## Co2Y2Zn in P4/mbm
r2SCAN results
Zn-site Vzz: 3.62 ×10²¹ V/m²
asymmetry parameter of the electric field gradient at Zn: 0.00
absolute value of the nuclear quadrupole coupling constant of zinc: 10.7 MHz
frequency of the uppermost Zn NQR line: 3.21 MHz

## La3N2Sn in Pmmn
r²SCAN+rVV10 results
La 5d contribution to N(EF) in states per eV per La atom: 0.19
La 4f contribution to N(EF) in states per eV per La atom: 0.077
Sn 5s contribution to N(EF) in states per eV per Sn atom: 0.017
Sn 5p contribution to N(EF) in states per eV per Sn atom: 1.68
N 2p contribution to N(EF) in states per eV per N atom: 0.23

## BiHgKSr in F-43m
r²SCAN+rVV10 results
mean atoms-in-molecules (AIM) charge on K: 0.71 e
mean atoms-in-molecules (AIM) charge on Sr: 1.38 e
mean atoms-in-molecules (AIM) charge on Hg: -0.54 e
mean atoms-in-molecules (AIM) charge on Bi: -1.56 e

## RbMnF4·H2O in C2/c
r²SCAN+U results
per-atom electron population of the occupied H(1s) states: 0.3
H 1s-band center vs. VBM (occupied states): -7.37 eV
per-atom electron population of the occupied F(2p) states: 5.7
F 2p-band center vs. VBM (occupied states): -3.58 eV

## ScTe3Y2 in Immm
r²SCAN+rVV10 results
density of electronic states at εF: 0.60 per eV per atom

## Ni2In-type strontium difluoride
r2SCAN results
n-type DOS effective mass: 0.54 m_0
effective density of states for electrons at T = 300 K: 9.8e+18 cm^-3
gap to the next-higher conduction band: 1.34 eV
valence-band hole effective mass: 2.9 m_0
hole DOS effective mass: 4.8 m_0
effective DOS Nv (T = 300 K): 2.7e+20 cm^-3

## KLi2RbSe2 in P4mm
r²SCAN+rVV10 results
hull distance: 5 meV atom⁻¹
cohesive energy per atom: 3.13 eV atom⁻¹
crystal density: 3.27 g/cm^3

## Tb11In6Ge4 in I4/mmm
r2SCAN results
per-atom electron population of the occupied Ge(4s) states: 1.4
EF-referenced center of mass of the occupied Ge 4s partial DOS: -8.15 eV
per-atom electron population of the occupied Ge(4p) states: 3.1
EF-referenced center of mass of the occupied Ge 4p partial DOS: -1.90 eV

## Ca2Ir2MgSn3 in Cm
r2SCAN results
mean atoms-in-molecules (AIM) charge on Ca: 1.39 e
mean atoms-in-molecules (AIM) charge on Mg: 1.47 e
mean atoms-in-molecules (AIM) charge on Ir: -1.99 e
mean atoms-in-molecules (AIM) charge on Sn: -0.09 e

## Bi2FNbO5 in Pca2_1
r²SCAN shifted to the HSE06 gap results
E_onset (direct absorption, α = 1/μm): 4.31 eV
calculated onset–gap separation (E_onset − E_gap): 0.67 eV
E_onset (direct absorption, α = 10/μm): 4.69 eV
α_dir(589 nm): 0.00 per μm
ideal solar cell efficiency η (thickness L = 0.5 μm, direct absorption): 0.1 %

## Ga4Pd3SiSr2 in P-4m2
r2SCAN results
R at λ = 450 nm: 55 %
R at λ = 550 nm: 67 %
R at λ = 633 nm: 63 %
R at λ = 650 nm: 64 %

## Cr5FrSe8 in C2/m
r2SCAN results
magnitude of the spin contribution to the chromium magnetic moment in the presence of SOC: 2.95 μ_B
magnitude of the spin contribution to the selenium magnetic moment in the presence of SOC: 0.12 μ_B
net spin magnetic moment including spin–orbit interaction: 15.00 μB per formula unit

## MgCo(OH)2Cl2 in P3m1
r²SCAN+U+rVV10 results
first-neighbor distance r(O–H): 0.97 Å
first-neighbor distance r(Co–O): 2.09 Å
first-neighbor distance r(Mg–O): 2.09 Å
first-neighbor distance r(Co–Cl): 2.51 Å
first-neighbor distance r(Mg–Cl): 2.54 Å

## AsCu4Ge3La2 in P4mm
r2SCAN results
absorption cross section per unit volume of a small sphere in water from 400 to 700 nm: 14 μm²/μm³
absorption cross section per unit volume of a small sphere in water from 700 to 1350 nm: 6.2 μm²/μm³

## Mn3Zn11 in Immm
r2SCAN results
cell volume per atom: 14.7 Å3/atom

## N4Sc5Zr in C2/m
r2SCAN results
ρ × λ (worst axis): 53.1 ×10⁻¹⁶ Ω m²